DFT results

Q: What does DFT-PBEsol give for Sn2GeSi (space group C2) (+2.4% uniaxial strain along [100], other dimensions held)?
A: The density of states N(E) averaged over approximately EF ± 0.2 eV is 0.029 states/eV per atom, the strain energy is 5.111 meV per atom and the uniaxial stress σ (positive in tension) is 2.422 GPa.

Q: What does WC give for YRh₃B₂ (space group P6/mmm)?
A: The density of states N(E) averaged over approximately EF ± 0.2 eV is 0.391 states/eV per atom.